DFT results

Calculations on a single layer of NbOI₂-type TaOCl₂ (structure relaxed starting from a polar configuration) with DFT (LDA) (remark: the same calculation in r2SCAN+rVV10 missed its lab check; it has no polar well) yield a metal off-center displacement along the metal–oxygen chain axis of 0.000 angstrom.